Calculated properties

According to r2SCAN+rVV10, the reaction GeCl2(g) → GeCl2* (addition to dangling bonds; the Ge atom bridges the two sites) at two bonded surface atoms (bare Si and bare Si) on otherwise H-terminated Si(110) (1.25 nm² cell) has a Ge-Si distance at the transition state (a bond that the reaction forms, shorter of two) of 2.56 Å, a Ge-Si distance at the transition state (a bond that the reaction forms, longer of two) of 3.31 Å and a lower bound on the transition state's imaginary frequency of 71 cm-1.